DFT results

| formula | symmetry | system | theory | remark | formation energy [eV/atom] |
|---|---|---|---|---|---|
| platinum niobium sulfide (PtNb2S6) | No. 2 | P-1 ordered phase | optB88-vdW | doubtful: it includes the strain energy of another functional's geometry | -1.00 |
| Cs2KHSe2O8 | No. 12 | - | PBEsol+D3(BJ) | doubtful: it includes the strain energy of another functional's geometry | -1.38 |
| YHBrI | No. 164 | - | DFT-LDA | - | -1.73 |
| Mo3Pt5 | Pbam | - | HSE | - | -0.23 |
| RhAgPtAl5 | P3m1 | - | MACE-MPA-0 (machine-learned potential) | - | -0.50 |
| HfMo3Se2Te6 | No. 156 | - | revTPSS | doubtful: it includes the strain energy of another functional's geometry | -0.49 |
| intermetallic CaPdGa4 | No. 63 | - | r²SCAN | - | -0.52 |
| intermetallic Pd2Zn3 | No. 164 | - | BEEF-vdW | - | -0.36 |
| intermetallic Y2AuCd | No. 225 | - | PET-MAD-S 1.6 (machine-learned potential) | - | -0.62 |
| Na3InCl6 | R3 | - | HSE | - | -1.67 |
| Pt2ZnSn4 | R-3m | - | PET-OMAD-S (machine-learned potential) | - | -0.42 |
| ordered AuAl0.25Ga0.75O2 | No. 1 | - | GGA-PBEsol | - | -1.13 |
| cesium potassium indium hydride (Cs2KInH4) | No. 8 | - | WC | - | -0.29 |
| barium strontium yttrium oxide (BaSrY2O5) | No. 2 | P-1 ordered phase, 0% dissimilar pairs | GGA-PBEsol | - | -3.19 |
| iridium silicide (Ir3Si4) | No. 166 | - | GGA-PBEsol | - | -0.58 |
| calcium tin bismuth oxide (CaSnBi2O8) | No. 65 | - | SevenNet-l3i5+D3(BJ) (machine-learned potential) | - | -1.47 |
| Ge3SSe2Te3 | P3m1 | - | rev-vdW-DF2 | - | -0.05 |
| ordered Mg0.5Hg0.5S0.75Te0.25 | No. 160 | - | PET-MAD-S 1.6 (machine-learned potential) | - | -0.77 |
| lead cadmium selenide (Pb3Cd2Se5) | No. 166 | - | BLYP | doubtful: it includes the strain energy of another functional's geometry | -0.57 |
| GaInO3 | P2/m | - | GGA-PBEsol | - | -1.54 |
| intermetallic Co3AgAl4 | No. 229 | - | GGA-PBEsol | - | -0.38 |
| Fe2Co2Ni3 | Cmmm | - | BEEF-vdW | doubtful: it includes the strain energy of another functional's geometry | 0.01 |
| Mg3SeTe2 | No. 164 | - | GGA-PBEsol | - | -0.95 |
| VHf2SSe5 | Cm | - | rev-vdW-DF2 | - | -1.15 |